First-principles data

Ac3ScO6 (P21/c) by r²SCAN, of the electrons alone, at long wavelengths → RI 2.073, linear birefringence 0.046
RbNaSc2O4 (P2/m) by r²SCAN, of the electrons alone → RI 1.913, linear birefringence 0.162
VBaLiO4 (No. 82) by r²SCAN, of the electrons alone, at long wavelengths → RI 1.790, linear birefringence 0.036
sodium magnesium phosphate (NaMgPO4) (No. 4) by r²SCAN, of the electrons alone, at long wavelengths → RI 1.512, linear birefringence 0.006
LiBrClO2 (No. 12) by r²SCAN, of the electrons alone, at long wavelengths → RI 1.692, linear birefringence 0.533
MgBi2TeO6 (No. 148) by r²SCAN, of the electrons alone, at long wavelengths → RI 2.390, linear birefringence 0.141
GaGeSiAs (No. 160) by r²SCAN, of the electrons alone → RI 3.550, linear birefringence 0.106
anatase-type tantalum oxynitride by r²SCAN, of the electrons alone, at long wavelengths → RI 2.586, linear birefringence 0.057
calcium metatantalate (CaTa2O6) (No. 62) by r²SCAN, of the electrons alone, at long wavelengths → RI 2.134, linear birefringence 0.182
VTaAg2O6 (No. 26) by r²SCAN, of the electrons alone, at long wavelengths → RI 2.472, linear birefringence 0.276
CaNbO3(OH) (P21) by r²SCAN, of the electrons alone, at long wavelengths → RI 2.035, linear birefringence 0.198
Na3Sm2(BO3)3 (Amm2) by r²SCAN, of the electrons alone, at long wavelengths → RI 1.733, linear birefringence 0.032
ilmenite cadmium titanate by r²SCAN, of the electrons alone, at long wavelengths → RI 2.276, linear birefringence 0.164
ZnMg2P2 (No. 156) by r²SCAN, of the electrons alone, at long wavelengths → RI 3.048, linear birefringence 0.075
La2AlO3N (I4mm) by r²SCAN, of the electrons alone, at long wavelengths → RI 2.328, linear birefringence 0.008
GaAgGeSe4 (No. 82) by r²SCAN, of the electrons alone, at long wavelengths → RI 2.665, linear birefringence 0.030
V2ScCsO7 (No. 160) by r²SCAN, of the electrons alone, at long wavelengths → RI 1.847, linear birefringence 0.007
delafossite YCuO2 (R-3m) by r²SCAN, of the electrons alone, at long wavelengths → RI 2.152, linear birefringence 0.157
TiLi2N2 (No. 164) by r²SCAN, of the electrons alone, at long wavelengths → RI 2.970, linear birefringence 0.865
Rb7CaLu6F27 (Imm2) by r²SCAN, of the electrons alone, at long wavelengths → RI 1.404, linear birefringence 0.010
BeTlF3 (No. 36) by r²SCAN, of the electrons alone, at long wavelengths → RI 1.615, linear birefringence 0.059
TiAc2O5 (No. 62) by r²SCAN, of the electrons alone, at long wavelengths → RI 2.015, linear birefringence 0.066
Li5Na3Si2O8 (No. 15) by r²SCAN, of the electrons alone, at long wavelengths → RI 1.569, linear birefringence 0.008
alpha-barium pentafluoroaluminate by r²SCAN, of the electrons alone, at long wavelengths → RI 1.487, linear birefringence 0.015